HfZr2Zn3 (P4/mmm, No. 123), neutral antisite Zr on the Hf sublattice, 24-atom supercell, elemental reference states by DFT (LDA) (remark: doubtful: it includes the strain energy of another functional's geometry) => formation energy E_f -0.19 eV
Ta3NbV2C6 (P3m1, No. 156) by DFT-PBEsol => electronic density of states near the Fermi level (within about 0.4 eV) 0.398 states/eV per atom
Fe2AgS3 (Cmce, No. 64) by mBEEF (remark: doubtful: it includes the strain energy of another functional's geometry) => formation energy from the elements -0.17 eV/atom
VMoSi (P-62m) by PET-OMat-S (machine-learned potential) => stiffness matrix element C44 128.4 GPa, Poisson's ratio (Hill) 0.289, polycrystalline longitudinal sound velocity 7.051 km/s, transverse wave speed cT in a polycrystalline solid 3.843 km/s, Debye temperature (elastic) 531.1 K
CsCu3S2 (P-3m1, No. 164), Cl at the S position, site fraction 1/12 by r2SCAN+D3(BJ) => total spin magnetic moment of the cell 1 Bohr magnetons, maximum atom-resolved spin moment 0.127 Bohr magnetons
ScPtGe (Pnma, No. 62), (0 0 1)-oriented surface, film thickness 7.4 Å by DFT-PBEsol => work function Φ 3.61 eV
BaO6Cl2 (Fdd2), (010) surface, 13.3 Å film by DFT (r2SCAN) => calculated band-gap energy 5.76 eV
Ti4Nb4Ir (I4/mmm, No. 139), (1 0 0)-oriented surface, film thickness 9.6 Å by DFT-PBEsol => work function Φ 3.61 eV
Ca2VIr3 (P63/mmc), Mo substituting for V, 1 in 6 by vdW-DF-C09 (remark: doubtful: it includes the strain energy of another functional's geometry) => substitutional energy 0.48 eV
Sc9Bi3CN2 (P-3m1, No. 164) by HSEsol => calculated band-gap energy 0.00 eV
Pt5Ag (Cmmm, No. 65) by BEEF-vdW (remark: doubtful: it includes the strain energy of another functional's geometry) => formation energy from the elements 0.04 eV/atom
Zr2VN3 (Immm, No. 71) by DFT (r2SCAN) => magnetic moment 0.33 μ_B/atom